Formula & System & Theory & Remark & Result \\
\hline
slab model of the monoclinic ZrO2 (-101) surface (P21/c, free-standing, 8 cation layers) & surface loading of 2 H2O for every 35 Å² of each face & LDA on r²SCAN+rVV10 geometries & not checked against measurements & E_rel w.r.t. monoclinic P21/c bulk and H2O(g) at 0 K -8.7 meV per cation \\
initially bare diamond(100), with symmetric dimers (2×1), after adsorbing 11.9 H per nm² & 1.01 nm² cell & r²SCAN+rVV10 & from a provisional projection; r2SCAN+rVV10's magnetism here may be an artefact & initial-state average ICOHP of the back bonds to C left unbroken, for surface C that gains 1 added H neighbours -12.84 eV; final-state average ICOHP of the unbroken back bonds to C of surface C atoms having 1 added H neighbors -10.12 eV \\